Crystal; Symmetry; System; Method; Theoretical bandgap [eV]
ordered RhSn0.5Si0.5S; P2_1; 2 + 2 superlattice; vdW-DF-C09; 0.0